{"formula": "HfZrO4", "sg": "P21", "case": "Si on Zr's site, an ordered alloy", "xc": "r2SCAN with HSE06 band edges", "remark": "a further charge may be stable", "q_max (stable charge states) [e]": 0.00, "lowest stable charge state [e]": -2}